At the r2SCAN+rVV10 level, the reaction Zn-O-H* + GaMe3 → Zn-O-GaMe2* + CH4 (next cycle's ligand exchange; following O-H* + ZnMe2 → O-ZnMe* + CH4 and then O-ZnMe* + H2O → O-Zn(OH)* + CH4; the grafted Zn is bonded to one O and one OH of the surface) on α-cristobalite SiO2(101) at a hydroxyl coverage of 4.9 nm⁻² (one OH per silanol Si) (periodic cell with a 1.63 nm² cross section) shows a H-C distance at the transition state (a bond that the reaction forms) of 1.44 Å, a Ga-O distance at the transition state (a bond that the reaction forms) of 2.03 Å, a O-H distance at the transition state (a bond that the reaction breaks) of 1.22 Å, a Ga-C distance at the transition state (a bond that the reaction breaks) of 2.21 Å and a lower bound on the transition state's imaginary frequency of 1217 cm-1.
According to RPBE at r2SCAN's lattice, the Al_C–O_C center in diamond (C) (charge -2, C1 symmetry, local vibrational mode: the only one, mainly a stretch of C-O) has a harmonic wavenumber of 1514 cm-1.
According to optB88-vdW//rev-vdW-DF2, the reaction CH3OH* → CH3O* + H* on Si-terminated HfSi(210) (axes b < c < a) (remark: the same calculation in rev-vdW-DF2 missed its lab check) has an activation barrier from the adsorbed reactant of 0.55 eV and an energy of the transition state relative to the gas-phase reactant of -0.65 eV.
According to LAK on r2SCAN geometries, an O atom (bonded to 1 In, 2 Ga and 1 Zn; 2.82 Å from the defect) at an O vacancy (charge 0; the missing O was bonded to 2 In and 1 Zn; nearest metals In at 1.9 Å, Zn at 2.3 Å, Zn at 2.6 Å, In at 2.7 Å and Zn at 3.2 Å) in amorphous In-Ga-Zn oxide (In:Ga:Zn = 2:1:2) (remark: such values missed their lab check; a learned potential made the glass; it may ionize in a larger cell) has a quadrupole coupling C_Q of ¹⁷O of 2.07 MHz.
According to r2SCAN meta-GGA, the Mn_N defect in N1 W2 in I4_1/amd has a Bader charge of Mn of -0.23 e, a magnetic moment of Mn of 0 μB, a relaxation volume of 11.9 Å³, a shortest Mn-N distance of 2.07 Å and a shortest Mn-W distance of 2.15 Å.
According to r2SCAN+rVV10 on rev-vdW-DF2 geometries, an ordered monolayer of the amine C12H27N (R-NH2 → RNH2*, R = dodecyl) on uncovered (110) surface of SnO2 with the rutile structure (2.33 molecules/nm², 1 per cell) (remark: not checked against measurements; sensitive to the slab's thickness) has a reaction energy per molecule (from the uncoated surface and the gas, negative if favourable) of -3.12 eV.
According to PBEsol ΔSCF on r2SCAN+rVV10 geometries, a surface Hf atom (bonded to 5 O, and to S of the adsorbate; 0.8 Å below the adsorbate-free surface's top heavy atom) beside intact adsorbed H2S on clean m-HfO2(001) (adsorbed at a surface density of 0.95 × 10¹⁴ per cm²) (remark: its lab check passed, but had no case like this; the surface is metastable, as it has a lower form; its calibration, in a metal, may not carry over; at best metastable, as a reacted form is lower; less sure for a transition metal in a compound) has a core-level Hf 4f7/2 binding energy (from the vacuum level of the adsorbate-free surface, calibrated to one measured line) of 21.76 eV.
At the r2SCAN meta-GGA level, Sn on Ga's site near the interface of amorphous SiO2 on amorphous InGaZnO4 (model 2) (3.5 Å into the amorphous InGaZnO4 from interface 1, at a site bonded to 4 O, Fermi level at the VBM of amorphous InGaZnO4, against grey Sn and α-Ga) (remark: one site in one model; not checked against measurements) shows a formation energy (charge +1) of 0.17 eV.
At the ωB97M-V/SMD//B3LYP-D4 level, the first intermediate in the aqueous cleavage of the Si-O bond of Si(OSi(OH)3)2(OH)-OSi(OH)3 (a cluster model of SiO2) by H3PO4 (3 further explicit waters, etchant at 1 mol/L, associative path; at this point: adduct) shows a Si-O Wiberg bond order (bond to the leaving group) of 0.64, an intrinsic atomic orbital charge on the central Si of 1.88 e and an intrinsic atomic orbital charge on the leaving O of -1.02 e.
According to r2SCAN+rVV10, Br-substituted m-WO3(001), initially bare, with 2.8 O per nm² removed and 2 Br added for each (lateral cell area of 1.08 nm²) has a mean Bader charge (added Br bonded to 1 W) of -0.39 e and a mean Br-W bond length (added Br bonded to 1 W) of 2.477 Å.
According to RPBE on r2SCAN geometries, palladium diffusing by the vacancy mechanism in N1 V1 in P-6m2 (substitutional on the V site, paired with a V vacancy, chemical potentials limited by the elemental phases or spontaneous vacancy formation, competing compounds neglected) (remark: the same calculation in r2SCAN missed its lab check; a structure wasn't relaxed in its final electronic state; diffusion in real samples may be far faster) has an activation energy of diffusion with equilibrium vacancies (V-rich) of 6.17 eV and an activation energy of diffusion with equilibrium vacancies (N-rich) of 4.23 eV.
According to a mean-field microkinetic model on optB88-vdW//rev-vdW-DF2 (worse than guessing on published processes), thermal ALD of Ru on Ru(0001) from Ru(CO)5, then O2 (doses: 10 Pa for 2 s then 100 Pa for 10 s, with 5 s purges) (remark: this model missed its lab check; the model has no sink for the precursor's carbon, so any that stays limits growth; unlimited, CVD-like growth from an endless supply of gas) has a net Ru growth per cycle (100 °C) of 7.7 atoms/nm² and a net Ru growth per cycle (200 °C) of 4700 atoms/nm².
According to PBEsol on rescaled r2SCAN geometries, the I_i defect in N1 Ta1 in P-62m (lowest-energy site, I referenced to HI with H2 as by-product) (remark: not checked against measurements; the small cell strains the interstitial, raising its energy) has a solution energy (without zero-point energy) of 12.04 eV and a solution energy (with zero-point energy from r2SCAN) of 12.07 eV.
According to one-shot HSE06 on r2SCAN+rVV10 orbitals and geometries, a free-standing (110) film of 4 cation layers cut from α-PbO2-type (Pbcn) GeO2 (indexed on a 4.3 × 5.3 × 4.8 Å cell, with 2 H2O taken up on each face per 33 Å² cell) (remark: not checked against measurements; sensitive to the arrangement of H) has a change in ionisation energy from the bare film (from the bulk band edge, mean of both faces) of -0.54 eV.
At the binary-encounter-Bethe (BEB) theory on G0W0 levels//ωB97X-D3(BJ) level, gaseous Nb(OEt)2 (name: diethoxoniobium) (remark: not checked against measurements) shows an electron-impact ionization rate coefficient (Maxwellian electrons, kT = 2 eV) of 1.6e-15 m³/s, an electron-impact ionization rate coefficient (Maxwellian electrons, kT = 3 eV) of 8.3e-15 m³/s, an electron-impact ionization rate coefficient (Maxwellian electrons, kT = 5 eV) of 4e-14 m³/s and an electron-impact ionization rate coefficient (Maxwellian electrons, kT = 10 eV) of 1.7e-13 m³/s.
According to transition-state theory with Eckart tunneling on ωB97M-V//ωB97X-D3(BJ), the gas-phase abstraction SiCl(CH3)3 + CH3 → SiCl(CH2)(CH3)2 + CH4 has a log10 of the reaction probability per collision (100 °C, high-pressure limit) of -9.7, a log10 of the reaction probability per collision (200 °C, high-pressure limit) of -8.7, a log10 of the reaction probability per collision (300 °C, high-pressure limit) of -7.9 and a log10 of the reaction probability per collision (400 °C, high-pressure limit) of -7.3.
According to r2SCAN meta-GGA, the B-H interstitial pair in Mo in Im-3m (108-site supercell, pair separation 3.60 Å, 1 common host neighbor, B coordinated by 6 Mo and H by 4 Mo) has a change in the relaxation volume on pairing of -0.1 Å³, a largest displacement of a host atom of 0.41 Å, a Bader charge of B of -1.01 e, a shortest B-Mo distance of 1.99 Å, a Bader charge of H of -0.53 e and a shortest H-Mo distance of 1.83 Å.
At the PBEsol ΔSCF on HSE06 geometries level, an N atom (bonded to 3 Si at 1.66 to 1.85 Å; 1.7 Å from the defect's centre; 3.6 Å into the amorphous Si3N4 from the interface at the N face (000-1) of Al0.25Ga0.75N) at a Si dangling bond (backed by three N) (charge +1; 4.9 Å into the amorphous Si3N4 from the interface at the N face (000-1) of Al0.25Ga0.75N) in a stack of Si3N4 on polar Al0.25Ga0.75N surfaces (remark: atoms' shifts narrowly missed their lab check; one small model of the interface) shows a core-level N 1s binding-energy shift (relative to the same atom without the defect) of 1.05 eV, an initial-state part of the N 1s shift (relative to the same atom without the defect) of 1.16 eV and a final-state (screening) part of the N 1s shift (relative to the same atom without the defect) of -0.11 eV.
At the r2SCAN on HSE06 geometries level, Mg on Ti's site next to interstitial H in rutile TiO2 in P42/mnm (charge 0, spin 1/2, about C1 symmetry, nucleus: O with 1 Mg at 2.09 Å and 2 Ti at 2.09 Å, with the most spin) (remark: this charge is never the stable one; in a test radical the isotropic part was over 25% off the all-electron value) shows an isotropic ¹⁷O hyperfine coupling a of -96.8 MHz and an axial ¹⁷O hyperfine coupling b (A∥ = a + 2b) of -121 MHz.
At the r2SCAN meta-GGA level, an H atom (of a hydroxyl; nearest O at 0.988 and 1.79 Å; its O has Zn at 1.99 Å (which has 5 O), In at 2.25 Å (6 O), In at 2.33 Å (5 O)) at interstitial H (charge +1; as a hydroxyl; nearest metals Zn at 2.5 Å, In at 2.8 Å, In at 2.9 Å, In at 2.9 Å and In at 3.0 Å) in amorphous In-Ga-Zn oxide (In:Ga:Zn = 10:1:1) (remark: such values missed their lab check, which had only other elements; a learned potential made the glass) shows a quadrupole coupling C_Q of ²H of 0.224 MHz and a field-gradient asymmetry η of 0.04.
According to r2SCAN molecular dynamics, one impact of a neutral 35 eV Ar atom on rearranged form of bare β-Si3N4(0001) (incident along the normal, on a line that passes 1.78 Å from N 0.8 Å below the top and 0.46 Å from Si 1.9 Å below the top, slab at 0 K) (remark: one trajectory, not a mean) has a greatest depth of the Ar (below the host's highest atom, negative above it) of 0.91 Å, a closest approach of the projectile to any N atom of 1.89 Å, a closest approach of the projectile to any Si atom of 1.49 Å, a greatest recoil energy of any of the slab's Si atoms of 8.45 eV and a greatest recoil energy of any of the slab's N atoms of 5.69 eV.
At the r2SCAN meta-GGA level, an O atom (bonded to 1 In and 2 Ga; 2.62 Å from the defect) at an O vacancy holding two H (charge 0; as two H on metals; the missing O was bonded to 1 In and 2 Ga; nearest metals Ga at 1.6 Å, Ga at 2.1 Å, In at 2.4 Å, Ga at 3.2 Å and Ga at 3.6 Å) in a-In-Ga-O (cation ratio In:Ga = 1:5) (remark: such values missed their lab check; a learned potential made the glass) shows a quadrupole coupling C_Q of ¹⁷O of 4.70 MHz and a field-gradient asymmetry η of 0.50.
According to HSE06 hybrid DFT, interstitial oxygen close to the interface of m-HfO2(001) with amorphous SiO2 (0.3 Å into the monoclinic HfO2 from interface 2, bonded to 2 O at charge +2, bonded to 2 Hf + 1 Si at charge -2) (remark: one site in one model; the defect moves or rebonds away from this site; its depth differs with its charge; this method missed its lab check) has a transition level above valence band of amorphous SiO2 (+1/0) of 2.53 eV and a transition level below conduction band of amorphous SiO2 (+1/0) of 4.94 eV.
According to PBEsol ΔSCF on r2SCAN geometries, the Se_As defect in zinc blende GaAs in F-43m (charge +1, atom: Ga with 3 As at 2.43 Å and 1 Se at 2.56 Å, 2.6 Å from the defect) (remark: such values missed their lab check, which had only other elements; one k-point can split like atoms by about 0.3 eV) has a core-level Ga 2p binding-energy shift (relative to the perfect crystal) of 0.51 eV.
At the r2SCAN+rVV10 on rescaled rev-vdW-DF2 geometries level, near-surface diffusion of N away from the bulk in Al/Rh-terminated RhAl(110) (areal density 1.3 N atoms/nm², from the strongest binding site no more than 2.15 Å below the surface to the strongest one on it) (remark: not checked against measurements) shows an overall barrier (without zero-point energy) of 0.35 eV.
At the r2SCAN meta-GGA level, the As_O defect in monoclinic ZrO2 in P2_1/c (oxygen site having 3 zirconium neighbours, mean distance 2.09 Å, excess of spin-up over spin-down worth 1 μB at charge +6 and 0 μB at charge +5, charge +6 relaxed to a metastable form) (remark: it has rearranged away from the named sites; one charge is never the lowest (negative U); an unsure charge correction; one charge would lose its carrier to a band) shows a mass-weighted displacement ΔQ between the charge states (+6/+5) of 2.27 amu^½ Å and a largest displacement of an atom between the charge states (+6/+5) of 0.14 Å.
According to PBEsol on r2SCAN geometries, a vanadium interstitial defect in N1 Nb2 in P-31m (remark: not checked against measurements; it pushes an atom of N off its site) has a solution energy (against bulk V) of 5.74 eV.
According to optB86b-vdW, parallel-stacked 4-layer MoS2 with an AbA BcB AbA BcB sequence (stacking written from the bottom layer up, anion sites capitalized) (remark: not checked against measurements; this method probably binds layers somewhat too strongly) has an interlayer binding energy (per interface) of 25.22 meV/Å².
At the harmonic transition-state theory on rev-vdW-DF2 level, the elementary step Si3H8* → SiH3SiH2* + SiH3* over Si/Ti-terminated C54-TiSi2(131) with lattice axes ordered a < b < c (remark: this method missed its lab check on barriers; it probably has a faster way to split; only an estimate, as no saddle converged) shows a log10 of the forward rate constant in s⁻¹ (200 °C) of 12.0, a log10 of the forward rate constant in s⁻¹ (300 °C) of 12.1, a log10 of the forward rate constant in s⁻¹ (400 °C) of 12.2 and a log10 of the reaction probability per collision from the gas (300 °C) of 0.0.
According to ωB97M-V//ωB97X-D3(BJ), gaseous GaCl2(NiPr2) (name: dichloro(diisopropylamido)gallium) has a N 2p share of the orbital emptied by vertical ionization of 70 %, a C 2p share of the orbital emptied by vertical ionization of 15 %, a Ga 4p share of the orbital emptied by vertical ionization of 5 % and a root-mean-square radius of the orbital emptied by vertical ionization of 1.7 Å.
According to r2SCAN meta-GGA, an In atom (bonded to 6 O at 2.13 to 2.34 Å) in amorphous 1:2:1 indium-gallium-zinc oxide (melt-quench model no. 6, without defects) (remark: such values missed their lab check, which had only other elements; a learned potential made the glass) has a quadrupole coupling C_Q of ¹¹⁵In of 162 MHz and a field-gradient asymmetry η of 0.09.
According to B2GP-PLYP-D3(BJ)//ωB97X-D3(BJ), gaseous Co(tBu-dad)2 (name: bis(1,4-di-tert-butyl-1,4-diazabutadiene)cobalt) (remark: the quartet is spin-contaminated, so the true gap may differ much) has an electronic energy of the quartet relative to the doublet of 0.25 eV.